Calculated properties

Zr6N7 (No. 12)
functional: r2SCAN
ρ: 5.77 g/cc
E_compound − E_competing phases: 155 meV/atom
cohesive energy of the solid: 6.93 eV/atom
electronic density of states at the Fermi level N(EF): 0.43 per eV per atom

Al-doped 4H-SiC (10^18.82 cm⁻³) grown at 2100 °C with an anion share of 1
functional: VASP (PBEsol with hybrid band edges)
common logarithm of the number of holes per cubic centimeter: 16.49
log10 dopant solubility [cm^-3]: 20.24
μ − μ_sat: -1.13 eV

HO–Si(O)–O–Si–NH2 dimer configuration under an applied strain of −1%
functional: VASP (PBE, half hole)
ΔBE(N 1s): -0.18 eV
Si 2p core-level shift of the left atom: 2.10 eV

α-sodium metavanadate (No. 15)
functional: r2SCAN
E_form: -2.50 eV/atom
observed: formation enthalpy = -1145.8 kJ/mol (298 K)

Zn3S2F2 (No. 119)
functional: r2SCAN+rVV10
magnetization M: 0.00 μB/atom

NaLaBe4N4 (No. 124)
functional: r2SCAN
calculated minimum direct energy gap: 2.69 eV

YThN2 (R-3m)
functional: PBE
calculated electronic band gap: 0.00 eV

LaNiBi2 (101) surface (No. 129), spin-paired calculation
functional: r2SCAN
vacuum work function: 4.19 eV

CuInSiTe4 (No. 82)
functional: r2SCAN+rVV10
ρ: 5.51 g/cc
E_compound − E_competing phases: 18 meV/atom
cohesive energy of the solid: 3.31 eV/atom

LiMgInF6 (P312)
functional: r2SCAN
atomic volume: 11.2 Å^3/atom

LuIrIn (No. 189)
functional: r2SCAN
ρ: 13.10 g/cc
E_compound − E_competing phases: 9 meV/atom
cohesive energy of the solid: 5.40 eV/atom
electronic density of states at the Fermi level N(EF): 0.56 per eV per atom

Gd2(CN2)3 (No. 12)
functional: r2SCAN
E_form: -0.89 eV/atom

Na2ZrP2 (No. 164)
functional: r2SCAN
atomic volume: 21.2 Å^3/atom

K8(O2)(PO4)2 (C2/m)
functional: r2SCAN
magnetization M: 0.00 μB/atom

SmNi2Sb2 (No. 129)
functional: r2SCAN
atomic volume: 19.5 Å^3/atom

SnS with 10^20.02 sodium dopant atoms per cubic centimetre, synthesized at 600 °C with the anion share set to 0.9
functional: HSE (33% exact exchange) defect energies in mass action
common logarithm of the number of holes per cubic centimeter: 20.02
μ − μ_sat: -0.00948 eV